Compound; Case; Theory; Remark; Result
amorphous In-Ga-Zn oxide (In:Ga:Zn = 2:1:1); O atom (bonded to 3 In and 1 Ga at 1.94 to 2.33 Å), defect-free, quenched sample 2; DFT (r2SCAN); "such values missed their lab check; a learned potential made the glass"; "quadrupole coupling C_Q of ¹⁷O -1.39 MHz; field-gradient asymmetry η 0.80"
vapor-phase oxidative addition (OA) step IrCl(CO)3 + H2 → IrH2Cl(CO)3; -; ωB97M-V//ωB97X-D3(BJ); this method missed its lab check on transition metals' reaction enthalpies; "reaction enthalpy at 298 K -36.9 kJ/mol; Gibbs energy of reaction at 100 °C and 1 bar 6.9 kJ/mol; Gibbs energy of reaction at 200 °C and 1 bar 19.2 kJ/mol; Gibbs energy of reaction at 300 °C and 1 bar 31.7 kJ/mol; Gibbs energy of reaction at 400 °C and 1 bar 44.2 kJ/mol"
clean (110) surface of tungsten; "(cyclopentadienyl)tris(dimethylamido)hafnium adsorbed on a full inhibitor layer of ethanol (bound by EtOH → C2H5O* + ½ H2; 6.7 per nm²), 1.48 nm² cell, gas at 10 Pa"; transition-state theory on rev-vdW-DF2//r²SCAN+rVV10; "not checked against measurements; with estimated vibrations"; log10 of the equilibrium fractional coverage by the intact molecule, ignoring reactions (250 °C) -9.7
the aqueous oxidation of the Si-H bond of Si(NH2)3-H (a cluster model of hydrogen-rich nitride or polysilazane) by H2O2; 3 further explicit waters, etchant at 1 mol/L, multistep oxidation; PBE0-D3(BJ)/SMD//B3LYP-D4; "this method missed its lab check; the change with temperature is unreliable; probably overstates the barrier, as another protonated group would leave first"; log10 of the Eyring rate per bond in s⁻¹ (80 °C, 1 mol/L of etchant) 3.2
bare amorphous InGaZnO4; F atom (bonded to Si, and to In of the surface) of intact adsorbed SiF4, coverage 0.86 per nm²; r²SCAN ΔSCF on r²SCAN+rVV10 geometries; "its lab check passed, but had no case like this; one small patch, and a learned potential made the glass"; core-level F 1s binding energy (from the vacuum level of the adsorbate-free surface, calibrated to one measured line) 691.43 eV
the gas-phase reaction GaH2Et → GaH3 + C2H4; -; r²SCAN-D4//PBE0-D3(BJ); not checked against measurements; reaction enthalpy at 298 K 117.3 kJ/mol
beta-ZrF4 (100); reaction Zr* + 4 F* + H2(g) → Zr vacancy + ZrHF3(g) + HF(g) at a top Zr atom (originally bonded to 6 F), 1.54 nm² cell; r²SCAN+rVV10; this method missed its lab check on which materials etch; overall reaction energy per atom removed 5.70 eV
amorphous In-Ga mixed oxide with a molar In-to-Ga ratio of 2:1; "In atom (bonded to 6 O; 3.55 Å from the defect) at an O vacancy (charge 0; the missing O was bonded to 2 In and 1 Ga; nearest metals In at 1.5 Å, In at 1.8 Å, Ga at 1.9 Å, Ga at 3.5 Å and In at 3.6 Å)"; HSE06 on r²SCAN geometries; "such values missed their lab check, which had only other elements; a learned potential made the glass"; quadrupole coupling C_Q of ¹¹⁵In -199 MHz
gas-phase dissociative electron attachment e⁻ + Mo(iPrCp)H2 → MoH2⁻ + iPrCp; -; ωB97M-V//ωB97X-D3(BJ); not checked against measurements; thermochemical threshold energy at 0 K 2.50 eV
gas-phase dissociative ionization e⁻ + GaMe2(OMe) → GaMe(OMe) + CH3⁺ + 2 e⁻; -; B2GP-PLYP-D3(BJ)//ωB97X-D3(BJ); not checked against measurements; thermochemical threshold energy at 0 K 12.90 eV
hydroxyl-covered β-Ga2O3(010) slab with 5.8 terminal and 5.8 bridging OH per nm² of surface; "Hf atom (in C9H24HfN3; bonded to 3 N, and to 3 O of the surface) of the adsorbed product of the step O-H* + Hf(NEtMe)4 → O-Hf(NEtMe)3* + HNEtMe, coverage 0.73 per nm²"; r²SCAN ΔSCF on r²SCAN+rVV10 geometries; "not checked against measurements; the product may have lower forms; less sure for a transition metal in a compound"; "core-level Hf 4f7/2 binding-energy shift (relative to Hf bonded to 4 N in gaseous Hf(NEtMe)4) -0.12 eV; initial-state part of the Hf 4f7/2 shift (relative to Hf bonded to 4 N in gaseous Hf(NEtMe)4) 0.64 eV; final-state (screening) part of the Hf 4f7/2 shift (relative to Hf bonded to 4 N in gaseous Hf(NEtMe)4) -0.76 eV"
AlMe2Cl adsorbed on hydroxylated monoclinic HfO2(-111), with 2.3 terminal OH and 2.3 bridging OH per nm²; coverage 0.76 per nm², intact; r²SCAN+rVV10; -; "shortest bond from adsorbate Cl to surface Hf 2.68 Å; shortest bond from adsorbate Al to surface O 1.82 Å; largest change in Al-Cl bond length on adsorption 0.163 Å; largest change in Al-C bond length on adsorption 0.040 Å"